Calculated properties

| crystal | space group | theory | formation energy [eV/atom] |
|---|---|---|---|
| Cs2Cu2SSe | No. 38 | DFT (PBEsol) | -0.73 |